Calculated properties

transition-state theory on optB88-vdW//r2SCAN+rVV10 run on amorphous HfO2 with 6.7 OH per nm², tetrakis(dimethylamido)hafnium adsorbed on a full inhibitor layer of 1-hexyne (bound by BuCCH + OH* → C6H9* + H2O; 5.0 per nm²), less one molecule per cell,, 1.19 nm² cell (remark: not checked against measurements; one patch of a glass that a learned potential made; with estimated vibrations) finished: Arrhenius activation energy of molecular desorption (250 °C) = 1.02 eV, log10 of the rate constant of molecular desorption in s⁻¹ (150 °C) = 6.9, log10 of the rate constant of molecular desorption in s⁻¹ (250 °C) = 9.2, log10 of the rate constant of molecular desorption in s⁻¹ (350 °C) = 10.8
transition-state theory on r2SCAN+rVV10 run on amorphous SiO2 with 4.1 Si-CH3 groups/nm², bis(cyclopentadienyl)ruthenium adsorbed, 1.45 nm² cell (remark: not checked against measurements; one patch of a glass that a learned potential made; the slab may have a lower form) finished: Arrhenius activation energy of molecular desorption (250 °C) = 0.43 eV, log10 of the prefactor of molecular desorption in s⁻¹ (250 °C) = 16.2, log10 of the rate constant of molecular desorption in s⁻¹ (150 °C) = 11.1, log10 of the rate constant of molecular desorption in s⁻¹ (250 °C) = 12.1, log10 of the rate constant of molecular desorption in s⁻¹ (350 °C) = 12.7
transition-state theory on optB88-vdW//r2SCAN+rVV10 run on clean (0001) facet of Ru, trihydrido(trimethylamine)aluminium adsorbed on a full inhibitor layer of butanethiol (bound by BuSH → C4H9S* + ½ H2; 5.7 per nm²), less one molecule per cell,, 1.57 nm² cell (remark: not checked against measurements; with estimated vibrations) finished: Arrhenius activation energy of molecular desorption (250 °C) = 0.52 eV, log10 of the rate constant of molecular desorption in s⁻¹ (150 °C) = 10.1, log10 of the rate constant of molecular desorption in s⁻¹ (250 °C) = 11.3, log10 of the rate constant of molecular desorption in s⁻¹ (350 °C) = 12.1
transition-state theory on optB88-vdW//r2SCAN+rVV10 run on clean (110) facet of W, HfCl4 adsorbed on a full inhibitor layer of (dimethylamino)dimethyl(3,3,3-trifluoropropyl)silane (bound by SiMe2(C2H4CF3)(NMe2) → SiC6H13NF3* + CH3*; 1.3 per nm²), less one molecule per cell,, 1.48 nm² cell (remark: not checked against measurements; with estimated vibrations) finished: Arrhenius activation energy of molecular desorption (250 °C) = 2.57 eV, log10 of the rate constant of molecular desorption in s⁻¹ (150 °C) = -12.3, log10 of the rate constant of molecular desorption in s⁻¹ (250 °C) = -6.4, log10 of the rate constant of molecular desorption in s⁻¹ (350 °C) = -2.5